Computed values

LDA gives Ti4AuZnC2 [P-6m2] (remark: doubtful: it includes the strain energy of another functional's geometry) a formation energy of -0.66 eV per atom. PBEsol predicts that PbCdSn2Se2S2 [C2/m] has a formation energy of -0.47 eV per atom. PBEsol gives NaCl-type plutonium monoarsenide a formation energy of -1.12 eV per atom. r²SCAN gives Au5Ag4In2 [Pbam] a formation energy of -0.09 eV per atom. HSE06+D3(BJ) predicts that Zr2PS2 [R-3m] (remark: doubtful: it includes the strain energy of another functional's geometry) has a formation energy of -1.73 eV per atom. HSE06 predicts that AgCd2AlS4 [Ama2] has a formation energy of -0.75 eV per atom. MACE-MPA-0 (machine-learned potential) predicts that La3Bi2Te [P-3m1] has a formation energy of -1.28 eV per atom. BEEF-vdW predicts that ZrPd2Cu [I4/mmm] (remark: doubtful: it includes the strain energy of another functional's geometry) has a formation energy of -0.57 eV per atom.